Calculated properties

LiAlNb2O6 (space group Pmm2), P = 8 GPa by PBEsol -> density of states within about 0.2 eV of the Fermi energy 0.399 states/eV per atom
Fe2Pd3 (space group I4/mmm) by PET-OMat-S (machine-learned potential) -> mean atomic volume 14.5 Å^3/atom
KLiTe2 (space group P63/mmc), at 1.5 GPa by HSE06 -> calculated minimum direct band gap 0.610 eV
LaPb2TaO6 (space group Pmm2) by PBE -> m_e* 0.39 mₑ
SnGe2SiO8 (space group Pm), -1.5% [010] uniaxial strain by PBEsol -> distance from silicon to the furthest atom in its first coordination sphere 1.846 Å, mean lateral strain ε_lat 0.511 %
Ag3In3SnSb (space group Pmm2), +1.2% [010] uniaxial strain by MACE-MPA-0 (machine-learned potential) (remark: doubtful: it relaxed to a cell whose proportions differ from the given one's by over 8%) -> mean atomic volume 24.3 Å^3/atom
Hf2SnSiO8 (space group Cmm2), +1.5% biaxial strain in the (010) plane, other dimensions held by PBE -> calculated energy gap 2.43 eV
V4AlTe8 (space group F-43m), with the lattice vectors of Nb4AlTe8 by PBE -> net magnetic moment μ 0.53 μB/atom